Computed values

| formula | symmetry | system | method | calculated minimum direct energy gap [eV] | measured |
|---|---|---|---|---|---|
| ordered In0.25Sc0.25Al0.5N | P3m1 | at 3 GPa | HSE06 | 2.736 | - |
| zincblende CdSe | F-43m | - | PBEsol0 | 1.853 | band gap = 1.7 eV (zincblende, 300 K) |
| 1T-HfS2 | P-3m1 | +1.5% biaxial strain in the (0001) plane | GGA-PBE | 1.726 | - |
| YScAl2O6 | P-3m1 | - | PBEsol0 | 6.613 | - |
| YLuSi2O7 | C2 | - | r²SCAN | 5.376 | - |
| Ba2LaTaO6 | R-3 | - | HSE06@PBE | 5.551 | - |
| ordered SnSe1.25S0.75 | Cm | +2% biaxial strain in the (010) plane, other dimensions held | GGA-PBEsol | 0.235 | - |
| ordered Si0.5Ge0.5O2 | I4_1md | - | HSE06@PBE | 5.014 | - |